DFT results

formula & system & method & remark & stable charge across the gap of amorphous InGa3Zn2O8 [e] \\
\hline
a regular O atom (as a self-trapping site) near the interface of amorphous Al2O3 on amorphous InGa3Zn2O8 & 0.1 Å into the amorphous InGa3Zn2O8 from interface 1, at a site bonded to 1 Al + 1 Ga & r2SCAN & one site in one model; shallow levels aren't counted & 0.00 \\